DFT results

| formula | symmetry | method | bulk modulus [GPa] |
|---|---|---|---|
| Tb2Mg | I4/mmm | r2SCAN+rVV10 | 38 |
| InLaPt | P-62m | r2SCAN | 94 |